{"formula": "HfTa₅C₆", "sg": "C2/m", "xc": "r2SCAN", "unscreened free-carrier plasma energy ħω_p [eV]": 6.77, "smallest principal value of unscreened ħω_p [eV]": 6.42, "lowest plasmon frequency [eV]": 23.68, "plasmonic figure of merit −ε′/ε″ at 633 nm": 1.0, "solar absorptance at zero transmittance [%]": 34, "visible light transmission (VLT) through a 10 nm film [%]": 52}